Computed values

Calculations on tetragonal Ti$_4$MnGa$_3$ (P4/mmm, tetragonal) (double counting: fixed, bands: r2scan, kelvin: 600) with r2SCAN+DMFT at 600 K with a fixed double counting yield a magnetic-ion share of the DMFT DOS at the gap edge where that share is smaller (0 if gapless or if a wide band sets the gap) of 0.00 %.